We ran r2SCAN meta-GGA on As2TeS2 (Pnn2) and found that its bulk modulus is 13 GPa. When Al4SnSb2Te (I-4, No. 82) is calculated with r²SCAN+rVV10, the heat of formation is -0.2 eV atom⁻¹. When CrSiS3 (R-3) is calculated with r²SCAN+rVV10, the highest magnetic moment on any atom is 2.75 μB, the Js is 0.00 T and the magnetic energy difference ΔE = E_other − EFM (lowest-energy other order) is -34 meV per magnetic atom. We ran r2SCAN meta-GGA on Rb7Na6Cu30Au14 (P4/mmm) (wavelength: 633, thickness: 10) and found that its redness (a*) is -2, its CIELAB yellow-blue coordinate b* is -8, its CIELAB chroma C*ab is 8, its solar absorption efficiency of a flat surface is 46 %, its T_vis (daylight, 10 nm thick film) is 40 % and its hyperbolic window width ΔE is 0.06 eV. When MgB2C2 (Pbcn, No. 60) (temperature: 300) is calculated with Boltzmann equation in PET-MAD, on a structure that the potential relaxed and DFT didn't, the Tr(κL)/3 at 300 K (BTE, ML interatomic potential) is 30.97 W/(m·K), the lattice thermal conductivity along the most conductive direction at 300 K from the Boltzmann transport equation with a machine-learned potential is 41.77 W/(m·K), the smallest eigenvalue of κ_lat (ML potential, phonon BTE, T = 300 K) is 10.86 W/(m·K), the ratio of largest to smallest principal lattice thermal conductivity at 300 K from the phonon Boltzmann equation with a machine-learnt potential is 3.85, the mean lattice contribution to the thermal conductivity at 300 K with all elements monoisotopic (Boltzmann equation, machine-learnt potential) is 35.18 W/(m·K) and the phonon ⟨Γ/ω⟩ at 300 K (MLIP, BTE) is 0.83 %. We ran r2SCAN meta-GGA on tantalum vanadium silicide (TaV5Si2) (P-4m2, No. 115) and found that its bulk modulus is 202 GPa. When zinc gold indium telluride (Zn2AuInTe4) (I-42m, No. 121) is calculated with r2SCAN meta-GGA, the heat of formation is -0.4 eV atom⁻¹. We ran r2SCAN meta-GGA on intermetallic NbW3 (Immm, No. 71) and found that its net spin moment is 0.0 Bohr magnetons per atom. When rubidium telluride (Rb2Te2) (Pbam, No. 55) is calculated with an independent-particle absorption spectrum (r²SCAN+rVV10, shifted to HSE06's gap), the calculated optical absorption edge minus bandgap is 0.39 eV, the birefringence (λ = 589 nm) is 0.772 and the n at 589 nm is 2.47. When Rb2Cu2TiS4 (P42/mcm) is calculated with HSE06 hybrid DFT, the calculated minimum direct band gap is 3.04 eV, the mass per unit volume is 3.70 g cm⁻³ and the energy relative to competing phases is -66 meV per atom. When the (310) surface of Lu2MgO4 (Fd-3m) is calculated with r2SCAN meta-GGA, the surface energy is 1.4 J m-2. When Mg7In3Si (P-6m2) is calculated with r2SCAN meta-GGA, the mass per unit volume is 3.66 g cm⁻³, the cohesion energy is 2.25 eV atom⁻¹ and the DOS at the Fermi level is 0.356 per eV per atom.